formula & symmetry & theory & mean interatomic distance between silicon and its 5 nearest neighbouring atoms [Å] \\
\hline
EuMg$_2$SiGe & Cmcm & DFT-PBEsol & 2.641 \\